{"compound": "rhombohedral CuScO₂", "system": "(01-12) slab", "method": "r2SCAN+U", "surface energy γ [J m-2]": 0.87}